With r2SCAN, we obtain for NaFeP (space group P4/nmm) (at 1.5 GPa) a N(E) within ~0.2 eV of E_F of 0.367 states/eV per atom. Calculations on YAu4Li2 (space group I4/mmm) (on the lattice of YAu4Ag2) with PBEsol yield a N(E) within ~0.2 eV of E_F of 0.459 states/eV per atom.